Simulation summary

Calculations on orthorhombic MgZr3N (Pmmm, no. 47) (at 12 GPa) with r2SCAN yield a cell length a of 3.213 Å, a cell parameter along the b axis of 4.324 Å, a c-axis length of 6.241 Å, a theoretical density of 5.974 g/cm^3, a mean nearest-neighbour distance of 2.374 Å and a shortest Zr–neighbor distance in the first coordination shell of 2.162 Å.